DFT results

Compound	Symmetry	Case	Functional	Remark	Electron band mass [m_0]	experimental value
bismuth telluride (Bi₂Te₃)	R3̄m, #166	(0001)-plane biaxial strain: -0.75%	PBE+D3(BJ)	doubtful: the gap is so narrow that the bands may be inverted	0.08	unstrained Bi2Te3 (tetradymite, R-3m): electron mass 0.58 m_e (density-of-states)
Li₂O₆SbTa	P4/m, #83	-	LDA (VWN)	-	0.35	-
Al₂InO₆Sc	R3, #146	-	RPBE	-	0.40	-
CaIn2Te4	I-4	-	PBEsol	-	0.27	-
Ca₂IP	R3̄m, #166	+2.4% [112̄0] uniaxial strain	GLLB-SC	doubtful	0.49	-
CsSnClI2	Pmmm	-	PBE	-	0.78	-
O₆PbSrZr₂	I4̄2m, #121	(001)-plane biaxial strain: -1.5%	PBE	doubtful	0.51	-
lead(II) fluoride (PbF₂)	P4₁2₁2, #92	-	PBE	-	0.73	-
high tridymite (silica)	-	(101̄0)-plane biaxial strain: -1.6%	r2SCAN	-	0.61	SiO2 (amorphous): electron mass 0.5 m_e (film, tunnelling effective mass, thermally grown thin oxide, Fowler-Nordheim tunnelling)
PZO (PbZrO₃)	Pm3̄m, #221	-	LDA	-	0.27	-
cuprous chromite (CuCrO₂)	C2/m, #12	(001)-plane biaxial strain: +1%	PBEsol	-	0.88	-
CCs₄PbTe	R3m, #160	-	PBE	-	1.59	-